DFT results

Formula  Space group  System  Functional  Remark  Result
bixbyite indium sesquioxide  #206  interstitial H, charge +1, C1 symmetry, local vibrational mode: the highest of 4, mainly a stretch of O-H  r2SCAN  rough, as the stretch pulls hard on its neighbours  deuterium isotopic shift Δν in the harmonic approximation (D substituted for the defect H) -895.0 cm⁻¹; harmonic frequency ratio r = ω(H)/ω(D) for deuterium substitution of the defect's hydrogen 1.373; change in harmonic vibrational frequency on ¹⁸O labelling of one ¹⁶O lying 0.99 Å from the H of the defect -10.8 cm⁻¹
OH-covered wurtzite CoO(0001) (5.7 bridging OH/nm²) as a model for the native oxide on Co  -  reaction C5H7O2* + H2 → Hacac + H* at a full inhibitor layer of acetylacetone (enol) (bound by Hacac + OH* → C5H7O2* + H2O; 2.8 per nm²), surface cell area 1.40 nm², p = 10 Pa  transition-state theory on HSE06-D3(BJ)//r²SCAN+rVV10  r2SCAN+rVV10 missed its lab check on layers' densities and losses  k<sub>B</sub> T² d ln k<sub>des</sub>/dT for the gaseous product at 250 °C 0.59 eV; base-10 logarithm of the product desorption rate constant in s⁻¹ at 250 °C 12.4
polar o-HfO<sub>2</sub> co-doped on the cation sublattice with La (6.25%) and Mo (3.12%)  -  at zero stress, single quasirandom Hf<sub>29</sub>La<sub>2</sub>MoO<sub>64</sub> supercell without domain walls, tensor axes: 1 long axis, 3 along P (P = 0 in fluorite)  HSE06  not checked against measurements  piezoelectric modulus d<sub>33</sub> -2.1 pm/V; piezoelectric modulus d<sub>31</sub> -10.2 pm/V; piezoelectric modulus d<sub>32</sub> -1.8 pm/V; piezoelectric modulus d<sub>15</sub> -8.8 pm/V; piezoelectric modulus d<sub>24</sub> 5.1 pm/V; effective piezoelectric coefficient d33,f of a clamped film along c -4.45 pm/V
zincblende indium(III) phosphide  #216  O replacing P, q = +1, defect density 1×10²⁰ cm⁻³, without phonon-carrier scattering  HSE06 (partly with r²SCAN force constants) + T-matrix and Boltzmann transport  the same calculation in r2SCAN missed its lab check on dopants that give free carriers; the change in the bonds probably reaches beyond the atoms calculated  average phonon-defect scattering rate at 0.5 THz due to the mass difference only 0.00076 ns⁻¹; average phonon-defect scattering rate at 1 THz due to the mass difference only 0.014 ns⁻¹; average phonon-defect scattering rate at 1.5 THz due to the mass difference only 0.11 ns⁻¹; average phonon-defect scattering rate at 2 THz due to the mass difference only 0.60 ns⁻¹; average phonon-defect scattering rate at 3 THz due to the mass difference only 0.54 ns⁻¹
a-InGaZnO (In:Ga:Zn = 10:1:1)  -  O atom (bonded to 3 In and 1 Ga; 3.75 Å from the defect) at interstitial H (charge +1; as a hydroxyl; nearest metals In at 2.6 Å, In at 2.6 Å, In at 3.0 Å, In at 3.1 Å and In at 3.2 Å)  r2SCAN  such values missed their lab check; a learned potential made the glass; includes a lasting rearrangement of the glass  ¹⁷O quadrupole coupling constant (C_Q) 1.75 MHz; η<sub>Q</sub> 0.34
cerium-doped tetragonal-phase ZrO<sub>2</sub> (P42/nmc), doping level 6.25% of cation sites  -  film constrained in plane to the (111) net of the polar phase, biaxially strained by 0%, own lowest-energy orientation, alloy modeled by one Zr<sub>30</sub>Ce<sub>2</sub>O<sub>64</sub> SQS  r²SCAN+rVV10  -  mean Born charge of cerium 5.42 e; mean Born charge of zirconium 5.47 e; mean Born charge of oxygen -2.74 e
Al(111) with adsorbed O<sub>3</sub> and no other surface species or termination layer  -  coverage 0.91 per nm², reacted: split into 3 × O (on Al), 2 O-O bonds opened  r²SCAN+rVV10  this method missed its lab check; other products may be lower  reactive adsorption energy from the gas (negative if exothermic) -16.36 eV
polar orthorhombic (Pca21) Hf0.5Zr0.5O2 with Al on 6.25% of the cation sites and Ta on 6.25% of the cation sites  -  (001) film at -2% biaxial strain, one quasi-random Hf14Zr14Al2Ta2O64 cell  HSE06 on r²SCAN+rVV10 geometries  not checked against measurements  theoretical band gap (counting any defect levels) 5.30 eV
gaseous Re(CH3)F5  -  -  ωB97X-D3(BJ)  -  dipole moment μ 2.77 D
α-quartz SiO2(0001) with 9.7 geminal silanols per nm²  -  N atom (in C8H26N4Sn; bonded to 2 C and Sn; one of 2 alike) of reacted Sn(NMe2)4 (turned into C8H26N4Sn (with H2 from the slab, on O)), coverage 0.70 per nm²  PBEsol ΔSCF on r²SCAN+rVV10 geometries  not checked against measurements; other products may be lower  XPS chemical shift of N 1s relative to nitrogen bonded to 2 C and Sn in gaseous tetrakis(dimethylamino)tin 0.75 eV
the aqueous cleavage of the Ge-Ge bond of GeH2(GeH3)-GeH3 (a cluster model of germanium) by acid hydrolysis with H3O⁺  -  3 further explicit waters, etchant at 1 mol/L, direct path with no adduct  ωB97M-V/SMD//B3LYP-D4  this method missed its lab check; ωB97M-V's barriers for Ge and SiGe are far above those from measured etch rates  gas-phase electronic contribution to ΔG‡ at 25 °C 155.9 kJ mol⁻¹; continuum solvation correction ΔΔG_solv to the free-energy barrier at 25 °C -17.0 kJ mol⁻¹; zero-point vibrational energy (ZPVE) contribution to the Gibbs energy of activation at 25 °C -2.5 kJ mol⁻¹; thermal enthalpy contribution to the Gibbs free energy of activation at 25 °C -2.0 kJ mol⁻¹; −TΔS‡ at 25 °C 58.2 kJ mol⁻¹
clean (100)-oriented TiC surface  -  reaction HfCl4 → HfCl3* + Cl* at a full inhibitor layer of butanethiol (bound by BuSH → C4H9S* + H*; 2.5 per nm²), 1.21 nm² supercell  r²SCAN+rVV10  an unconfirmed saddle  transition-state Hf–Cl distance (reacting atoms) 3.43 Å; transition-state Hf–Ti distance (reacting atoms) 3.16 Å; transition-state Cl–C distance (reacting atoms) 5.10 Å